Computed values

DFT-r2SCAN run on FePt2Zn (space group P4/mmm) finished: magnetic moment = 0.93 μB per atom
PET-MAD-S 1.6 (machine-learned potential) run on CsK3NaH5 (space group Cm) (remark: doubtful: the cell and its end members may not have kept one structure) finished: energy of mixing from CsK4H5 and CsNa4H5 in the C2/m structure = 15.68 meV/atom
Stillinger-Weber (force field) run on Cd7Se6Te (space group R3m) (remark: without LO-TO splitting) finished: highest zone-center phonon = 256 cm⁻¹
PET-MAD-S 1.6 (machine-learned potential) run on BaHgGa2Al (space group I-4m2) finished: shear modulus (Hill average) = 31.53 GPa, Young's modulus (Hill average) = 77.81 GPa, elastic constant C11 = 84.56 GPa, elastic constant C12 = 22.89 GPa, elastic constant C13 = 35.17 GPa, elastic constant C33 = 84.01 GPa
DFT-PBEsol run on LaLuS3 (space group Cmcm) finished: hole mass (harmonic mean over directions) = 0.517 m_e, shear modulus (Hill average) = 39.23 GPa, Young's modulus (Hill average) = 101.3 GPa, Poisson's ratio (Hill average) = 0.291, longitudinal speed of sound in a polycrystal = 4.713 km/s
PET-MAD-S 1.6 (machine-learned potential) run on Hf7TiN4 (space group Imm2) finished: volume = 14.9 Å³ per atom
DFT-r2SCAN run on CuAuIn (space group Imma) finished: lowest optical phonon at the zone centre (negative if imaginary) = -27.27 cm⁻¹
PET-OMat-S (machine-learned potential) run on Ti4GeSi (space group I422) finished: formation energy = -0.62 eV per atom
MVS run on AgMnInSe3 (space group P1) finished: largest spin moment on one atom = 4.337 μB
DFT-r2SCAN run on Al2Ga2TiO8 (space group C2/m) (remark: doubtful) finished: hole mass (harmonic mean over directions) = 3.560 m_e
DFT-r2SCAN run on Al4NP2As (space group R3m), P = 6 GPa finished: lowest optical phonon at the zone centre (negative if imaginary) = 68.96 cm⁻¹
DFT-r2SCAN run on LiCdSeI (space group R3m) finished: density = 4.446 g/cm³, mean distance to the nearest neighbour = 2.603 Å, lattice constant a = 4.388 Å, lattice constant c = 21.85 Å, mean distance from the Cd site to its 3 nearest neighbours = 2.638 Å
DFT-PBEsol run on HgMg3O4 (space group P-4m2) finished: volume = 13.2 Å³ per atom
SOGGA run on Sn3PbS8 (space group P422) (remark: doubtful: it includes the strain energy of another functional's geometry) finished: formation energy = -0.27 eV per atom
DFT-HSE06 run on SrTe2 (space group C2/c) finished: calculated smallest direct gap = 0.888 eV
PBEsol+D3(BJ) run on Cu2AlBSe4 (space group I-4) finished: calculated smallest direct gap = 1.298 eV